First-principles data

optB88-vdW gives trigonal HfMoCN (P3m1) (+2.25% shear strain between [11-20] and [0001]) a mean density of states in a window of roughly ±0.2 eV centred on EF of 0.370 states/eV per atom and an average Fermi velocity of 3.813 10⁵ m/s.

LDA gives cubic La3Al (Pm-3m) (on the lattice of La3In) a mean density of states in a window of roughly ±0.2 eV centred on EF of 1.257 states/eV per atom, an average Fermi velocity of 3.529 10⁵ m/s, a G_VRH of 20.20 GPa, an E_VRH of 51.63 GPa, a stiffness matrix element C11 of 58.68 GPa and a stiffness matrix element C12 of 28.75 GPa.